According to r²SCAN, tetragonal AgAuPdY(100) (space group No. 119) (4.2 Å slab) has an electron work function of 4.0 eV.
According to r²SCAN, a neutral Au vacancy in Ba5RhAu2 (space group Pbam) (32-atom cell) has a DOS within ~0.4 eV of EF of 0.702 states/eV per atom.
At the PBEsol+SOC level, Ir_Sn in tetragonal SnZnCu2S4 (space group No. 82) (substituted fraction x = 1/4) (remark: doubtful: the run may have ended in a false, metastable or unconverged electronic or spin state) shows a total magnetic moment per cell of 0.293 μ_B, a largest on-site spin moment of 0.102 μ_B and a magnitude of the largest atomic orbital magnetic moment of 0.001 μ_B.
According to SOGGA, trigonal Nb2LiNaSe4 (space group No. 164) has an electron effective mass of 0.55 m0.